Crystal & Case & Method & Remark & ¹⁷O QCC (C_Q) [MHz] & η_Q \\
\hline
low-density amorphous structure of InGaZnO4 at 5.24 grams per cubic centimetre & O atom (bonded to 1 In, 1 Ga and 1 Zn; 3.64 Å from the defect) at an O vacancy (charge +2; the missing O was bonded to 2 In and 2 Zn; nearest metals Zn at 2.3 Å, In at 2.5 Å, Zn at 3.1 Å, Ga at 3.3 Å and In at 3.3 Å) & DFT (r2SCAN) & such values missed their lab check; a learned potential made the glass & 6.29 & 0.18 \\